{"formula": "monoclinic Ca3Pd4Al7", "sg": "C2/m, No. 12", "xc": "r2SCAN", "interband part of Im ε(ω) at a photon energy of 3 eV": 7.5, "interband part of Im ε(ω) at a photon energy of 5 eV": 5.5}
{"formula": "tetragonal Mg2CuIn8", "sg": "P4/mmm, No. 123", "xc": "r2SCAN", "interband part of Im ε(ω) at a photon energy of 3 eV": 4.9, "interband part of Im ε(ω) at a photon energy of 5 eV": 1.6}
{"formula": "tetragonal Mg3Pd12Sb", "sg": "P4/mmm, No. 123", "xc": "r2SCAN", "interband part of Im ε(ω) at a photon energy of 3 eV": 11, "interband part of Im ε(ω) at a photon energy of 5 eV": 5.2}
{"formula": "tetragonal Yb2Pd2In", "sg": "P4/mbm, No. 127", "xc": "r2SCAN", "interband part of Im ε(ω) at a photon energy of 3 eV": 7.6, "interband part of Im ε(ω) at a photon energy of 5 eV": 4.7}
{"formula": "tetragonal La5CO4", "sg": "I4/m, No. 87", "xc": "r2SCAN", "interband part of Im ε(ω) at a photon energy of 0.5 eV": 22, "interband part of Im ε(ω) at a photon energy of 0.75 eV": 6.8, "interband part of Im ε(ω) at a photon energy of 1 eV": 3.8, "interband part of Im ε(ω) at a photon energy of 1.25 eV": 2.7, "interband part of Im ε(ω) at a photon energy of 1.5 eV": 2.5, "interband part of Im ε(ω) at a photon energy of 2 eV": 3.3}
{"formula": "rhombohedral Y4Mg", "sg": "R-3m, No. 166", "xc": "r2SCAN", "interband part of Im ε(ω) at a photon energy of 3 eV": 9.5, "interband part of Im ε(ω) at a photon energy of 5 eV": 3.0}
{"formula": "orthorhombic Mg6Rh5Bi", "sg": "Immm, No. 71", "xc": "r2SCAN", "interband part of Im ε(ω) at a photon energy of 3 eV": 7.9, "interband part of Im ε(ω) at a photon energy of 5 eV": 5.7}
{"formula": "tetragonal NbVAl2", "sg": "P4/mmm, No. 123", "xc": "r2SCAN", "interband part of Im ε(ω) at a photon energy of 0.5 eV": 61, "interband part of Im ε(ω) at a photon energy of 0.75 eV": 62, "interband part of Im ε(ω) at a photon energy of 1 eV": 44, "interband part of Im ε(ω) at a photon energy of 1.25 eV": 43, "interband part of Im ε(ω) at a photon energy of 1.5 eV": 34, "interband part of Im ε(ω) at a photon energy of 2 eV": 20}
{"formula": "LaAu11Sn", "sg": "C2/m", "xc": "r2SCAN", "interband part of Im ε(ω) at a photon energy of 0.5 eV": 97, "interband part of Im ε(ω) at a photon energy of 0.75 eV": 79, "interband part of Im ε(ω) at a photon energy of 1 eV": 53, "interband part of Im ε(ω) at a photon energy of 1.25 eV": 39, "interband part of Im ε(ω) at a photon energy of 1.5 eV": 28, "interband part of Im ε(ω) at a photon energy of 2 eV": 15}
{"formula": "orthorhombic LaRh2In5", "sg": "Immm, No. 71", "xc": "r2SCAN", "interband part of Im ε(ω) at a photon energy of 0.5 eV": 49, "interband part of Im ε(ω) at a photon energy of 0.75 eV": 48, "interband part of Im ε(ω) at a photon energy of 1 eV": 37, "interband part of Im ε(ω) at a photon energy of 1.25 eV": 27, "interband part of Im ε(ω) at a photon energy of 1.5 eV": 23, "interband part of Im ε(ω) at a photon energy of 2 eV": 15}
{"formula": "monoclinic Ni4CuN", "sg": "C2/c, No. 15", "xc": "r2SCAN", "interband part of Im ε(ω) at a photon energy of 3 eV": 11, "interband part of Im ε(ω) at a photon energy of 5 eV": 6.2}
{"formula": "Nb2Ru5ZnB2", "sg": "P4/mbm", "xc": "r2SCAN", "interband part of Im ε(ω) at a photon energy of 0.5 eV": 40, "interband part of Im ε(ω) at a photon energy of 0.75 eV": 19, "interband part of Im ε(ω) at a photon energy of 1 eV": 21, "interband part of Im ε(ω) at a photon energy of 1.25 eV": 27, "interband part of Im ε(ω) at a photon energy of 1.5 eV": 27, "interband part of Im ε(ω) at a photon energy of 2 eV": 28}
{"formula": "rhombohedral ScPd3Ga3", "sg": "R-3, No. 148", "xc": "r2SCAN", "interband part of Im ε(ω) at a photon energy of 0.5 eV": 41, "interband part of Im ε(ω) at a photon energy of 0.75 eV": 43, "interband part of Im ε(ω) at a photon energy of 1 eV": 39, "interband part of Im ε(ω) at a photon energy of 1.25 eV": 32, "interband part of Im ε(ω) at a photon energy of 1.5 eV": 36, "interband part of Im ε(ω) at a photon energy of 2 eV": 28}
{"formula": "tetragonal LaPt2Al2", "sg": "I4/mmm, No. 139", "xc": "r2SCAN", "interband part of Im ε(ω) at a photon energy of 3 eV": 9.3, "interband part of Im ε(ω) at a photon energy of 5 eV": 6.7}
{"formula": "monoclinic La4PNSe2", "sg": "P2/m, No. 10", "xc": "r²SCAN+rVV10", "interband part of Im ε(ω) at a photon energy of 0.5 eV": 32, "interband part of Im ε(ω) at a photon energy of 0.75 eV": 14, "interband part of Im ε(ω) at a photon energy of 1 eV": 9.1, "interband part of Im ε(ω) at a photon energy of 1.25 eV": 5.8, "interband part of Im ε(ω) at a photon energy of 1.5 eV": 3.0, "interband part of Im ε(ω) at a photon energy of 2 eV": 1.1}
{"formula": "La2Pt6GaB", "sg": "I4mm", "xc": "r2SCAN", "interband part of Im ε(ω) at a photon energy of 0.5 eV": 16, "interband part of Im ε(ω) at a photon energy of 0.75 eV": 31, "interband part of Im ε(ω) at a photon energy of 1 eV": 40, "interband part of Im ε(ω) at a photon energy of 1.25 eV": 38, "interband part of Im ε(ω) at a photon energy of 1.5 eV": 39, "interband part of Im ε(ω) at a photon energy of 2 eV": 21}
{"formula": "orthorhombic Y2Zn3Si", "sg": "Pmm2, No. 25", "xc": "r2SCAN", "interband part of Im ε(ω) at a photon energy of 3 eV": 7.7, "interband part of Im ε(ω) at a photon energy of 5 eV": 9.8}
{"formula": "orthorhombic Y2RuB10", "sg": "Pbam, No. 55", "xc": "r2SCAN", "interband part of Im ε(ω) at a photon energy of 0.5 eV": 3.7, "interband part of Im ε(ω) at a photon energy of 0.75 eV": 4.9, "interband part of Im ε(ω) at a photon energy of 1 eV": 7.4, "interband part of Im ε(ω) at a photon energy of 1.25 eV": 15, "interband part of Im ε(ω) at a photon energy of 1.5 eV": 15, "interband part of Im ε(ω) at a photon energy of 2 eV": 10}
{"formula": "tetragonal La2NiAl7", "sg": "I41md, No. 109", "xc": "r2SCAN", "interband part of Im ε(ω) at a photon energy of 0.5 eV": 79, "interband part of Im ε(ω) at a photon energy of 0.75 eV": 49, "interband part of Im ε(ω) at a photon energy of 1 eV": 45, "interband part of Im ε(ω) at a photon energy of 1.25 eV": 37, "interband part of Im ε(ω) at a photon energy of 1.5 eV": 33, "interband part of Im ε(ω) at a photon energy of 2 eV": 25}
{"formula": "Ca2PdGa7", "sg": "P-4m2", "xc": "r2SCAN", "interband part of Im ε(ω) at a photon energy of 0.5 eV": 42, "interband part of Im ε(ω) at a photon energy of 0.75 eV": 40, "interband part of Im ε(ω) at a photon energy of 1 eV": 27, "interband part of Im ε(ω) at a photon energy of 1.25 eV": 21, "interband part of Im ε(ω) at a photon energy of 1.5 eV": 18, "interband part of Im ε(ω) at a photon energy of 2 eV": 28}
{"formula": "rhombohedral Sc4PdPtCu2", "sg": "R-3m, No. 166", "xc": "r2SCAN", "interband part of Im ε(ω) at a photon energy of 3 eV": 4.9, "interband part of Im ε(ω) at a photon energy of 5 eV": 10}
{"formula": "FrTl2In", "sg": "P21/m", "xc": "r2SCAN", "interband part of Im ε(ω) at a photon energy of 3 eV": 9.0, "interband part of Im ε(ω) at a photon energy of 5 eV": 2.4}
{"formula": "tetragonal Ba2PdAg3In4", "sg": "P-4m2, No. 115", "xc": "r2SCAN", "interband part of Im ε(ω) at a photon energy of 3 eV": 4.6, "interband part of Im ε(ω) at a photon energy of 5 eV": 4.3}
{"formula": "tetragonal Pd5ZnS", "sg": "P4/mmm, No. 123", "xc": "r2SCAN", "interband part of Im ε(ω) at a photon energy of 0.5 eV": 20, "interband part of Im ε(ω) at a photon energy of 0.75 eV": 34, "interband part of Im ε(ω) at a photon energy of 1 eV": 63, "interband part of Im ε(ω) at a photon energy of 1.25 eV": 54, "interband part of Im ε(ω) at a photon energy of 1.5 eV": 45, "interband part of Im ε(ω) at a photon energy of 2 eV": 21}
{"formula": "AuBiAs", "sg": "P3m1", "xc": "r2SCAN", "interband part of Im ε(ω) at a photon energy of 3 eV": 5.9, "interband part of Im ε(ω) at a photon energy of 5 eV": 3.0}
{"formula": "tetragonal Pd8As", "sg": "I4/mmm, No. 139", "xc": "r2SCAN", "interband part of Im ε(ω) at a photon energy of 0.5 eV": 118, "interband part of Im ε(ω) at a photon energy of 0.75 eV": 89, "interband part of Im ε(ω) at a photon energy of 1 eV": 62, "interband part of Im ε(ω) at a photon energy of 1.25 eV": 47, "interband part of Im ε(ω) at a photon energy of 1.5 eV": 35, "interband part of Im ε(ω) at a photon energy of 2 eV": 20}
{"formula": "Sc6Pt2In", "sg": "Immm", "xc": "r2SCAN", "interband part of Im ε(ω) at a photon energy of 3 eV": 10, "interband part of Im ε(ω) at a photon energy of 5 eV": 8.5}
{"formula": "rhombohedral Sr2Rh3Si", "sg": "R-3m, No. 166", "xc": "r2SCAN", "interband part of Im ε(ω) at a photon energy of 3 eV": 8.8, "interband part of Im ε(ω) at a photon energy of 5 eV": 6.4}
{"formula": "rhombohedral Ta7Ir6", "sg": "R-3m, No. 166", "xc": "r2SCAN", "interband part of Im ε(ω) at a photon energy of 3 eV": 22, "interband part of Im ε(ω) at a photon energy of 5 eV": 13}
{"formula": "tetragonal Ta5B2P", "sg": "I4/mcm, No. 140", "xc": "r2SCAN", "interband part of Im ε(ω) at a photon energy of 0.5 eV": 59, "interband part of Im ε(ω) at a photon energy of 0.75 eV": 51, "interband part of Im ε(ω) at a photon energy of 1 eV": 40, "interband part of Im ε(ω) at a photon energy of 1.25 eV": 33, "interband part of Im ε(ω) at a photon energy of 1.5 eV": 28, "interband part of Im ε(ω) at a photon energy of 2 eV": 22}
{"formula": "NiRh2Pt", "sg": "P4/mmm", "xc": "r2SCAN", "interband part of Im ε(ω) at a photon energy of 3 eV": 13, "interband part of Im ε(ω) at a photon energy of 5 eV": 4.6}
{"formula": "orthorhombic CaRhPdAl5", "sg": "Imm2, No. 44", "xc": "r2SCAN", "interband part of Im ε(ω) at a photon energy of 3 eV": 11, "interband part of Im ε(ω) at a photon energy of 5 eV": 5.9}